First-principles data

Ge-terminated Si(001)-2×1, otherwise clean, reaction CH2* → CH* + H* (decomposition of an adsorbed fragment; the group's H moves to a surface Ge atom that is two bonds from its site) bridging the two atoms of one dimer (Ge and Ge), slab area 2.36 nm² per cell | r2SCAN+rVV10 | change in the cell's outward dipole (at the transition state, from the surface before the step) -0.10 e Å | Hirshfeld charge of the reacting Ge atom (at the transition state) 0.03 e | Hirshfeld charge of the reacting C atom (at the transition state) -0.25 e | Hirshfeld charge of the reacting H atom (at the transition state) -0.03 e | change in the cell's outward dipole (with the products adsorbed, from the surface before the step) -0.20 e Å